Computed values

1. InGa₅N₄As₂ (Cm), under uniaxial strain of +1.5% in the [010] direction: DFT (PBEsol) (remark: doubtful) density of states within about 0.4 eV of the Fermi energy 0.037 states/eV per atom
2. SnSi₇C₈ (P3m1): GFN1-xTB (tight binding) cell volume per atom 11.5 Å³ per atom
3. RbPbI₂Br (Pmmm), under 3 GPa: optB88-vdW electron effective mass 0.31 m0
4. Pb₂SnHgTe₄ (Imm2): DFT (PBE) (remark: doubtful: it includes the strain energy of another functional's geometry) total-energy difference E − E(ordered P4mm) 0.171 meV/atom
5. TaCo₂Ag (Fm3̄m): SCAN calculated bandgap 0.00 eV
6. MoVS2Se2 (P3m1): LAK net spin moment 0.15 μB/atom
7. HfTi₆N₇ (C2/m), under uniaxial strain of -0.8% in the [001] direction: r2SCAN meta-GGA cell volume per atom 9.8 Å³ per atom
8. 15R-SiC: DFT-LDA electron effective mass 0.34 m0 [lab value: electron mass 1 m_e (15R)]
9. AgIn₂Sn₂ (I4/mmm): PET-OMAD-S (machine-learned potential) compression modulus 51 GPa
10. TiTa₂Al₉ (Fmmm): DFT (PBEsol) formation energy from the elements -0.36 eV/atom
11. MnFePtNi₅ (P4/mmm): MACE-MPA-0 (machine-learned potential) (remark: without LO-TO splitting) top zone-centre optical mode 254 cm^-1
12. PdFe₂ (Immm): DFT (PBEsol) net spin moment 1.96 μB/atom